Computed values

At the DFT-HSE06 level, CrTe3Se8 (space group P-3m1) shows a net spin moment of 0.17 μB/atom.
According to DFT-r2SCAN, Hf₂VSnS₈ (space group P2/m, monoclinic) has a net spin moment of 0.08 μB/atom.
At the DFT-HSE06 level, a (112̄0) slab of SrCoSeO₆ (space group P312, trigonal) (7.3 Å film) shows a net spin moment of 0.26 μB/atom.
According to DFT-HSE06, a (110) slab of Ir₃Co₄Pt (space group P4mm, tetragonal) (5.6 Å film) has a net spin moment of 1.47 μB/atom.
According to r²SCAN+rVV10, Nb₂MnSi₂ (space group P4/mbm, tetragonal) (remark: not the ground state) has a net spin moment of 0.60 μB/atom.
At the PBEsol+SOC level, a (100) slab of VNiSi (space group Pnma, orthorhombic) (8.9 Å film) shows a net spin moment of 0.15 μB/atom.
At the TASK level, the (001) surface of Cr2As (space group P4/nmm) (6.2 Å film) shows a net spin moment of 1.70 μB/atom.
According to DFT-PBEsol, a (112̄0) slab of Co₆PdNi (space group P3m1, trigonal) (5.0 Å film) has a net spin moment of 1.46 μB/atom.
At the BEEF-vdW level, Co2Pt6Ni (space group Fmmm) shows a net spin moment of 0.76 μB/atom.
According to BLYP+U, GdPd₂Si₂ (space group Fmmm, orthorhombic) has a net spin moment of 1.42 μB/atom.
According to MVS, the (110) surface of CrPd4 (space group I4/m) (4.3 Å film) (remark: not the ground state) has a net spin moment of 0.77 μB/atom.
According to DFT-r2SCAN, U₃RuRh₂Sn₃ (space group P6̄, hexagonal) has a net spin moment of 0.71 μB/atom.
At the DFT-PBEsol level, a (101̄0) slab of Mn₂Rh₃Sb (space group P3̄m1, trigonal) (11.3 Å film) shows a net spin moment of 1.47 μB/atom.
At the SOGGA level, melilite-type Ba₂CuGe₂O₇ shows a net spin moment of 0.08 μB/atom.
At the DFT-PBEsol level, TaCo₄Al₃ (space group I4/mmm, tetragonal) shows a net spin moment of 0.26 μB/atom.
At the HISS level, a (100) slab of YFe₄Si₂ (space group P4₂/mnm, tetragonal) (7.0 Å film) shows a net spin moment of 1.44 μB/atom.
At the DFT-HSE06 level, a (110) slab of RuFe₂Al₃ (space group P4/mmm, tetragonal) (4.1 Å film) shows a net spin moment of 0.89 μB/atom.
According to DFT-PBEsol, the (0001) surface of Sr3MnN3 (space group P63/m) (5.2 Å film) has a net spin moment of 0.14 μB/atom.
According to DFT-PBEsol, Mn4Fe2PbSi (space group P-4m2) (remark: doubtful) has a net spin moment of 0.51 μB/atom.
At the HSE12 level, Ta₂RuFe₃ (space group P6₃/mmc, hexagonal) shows a net spin moment of 1.55 μB/atom.
According to DFT-HSE06, Co₂NiPt₂ (space group Amm2, orthorhombic) has a net spin moment of 1.13 μB/atom.
At the r²SCAN+rVV10 level, a free-standing 2D crystal of PdV₂Te₆ (space group C2/m, monoclinic) (1 layer) shows a net spin moment of 0.32 μB/atom.
At the HISS level, a (110) slab of Fe₂CoPt₃ (space group P2/m, monoclinic) (9.2 Å film) shows a net spin moment of 1.71 μB/atom.
According to HSEsol, the (10-10) surface of Hf2Mn3Ga (space group P63/mmc) (12.7 Å film) has a net spin moment of 1.57 μB/atom.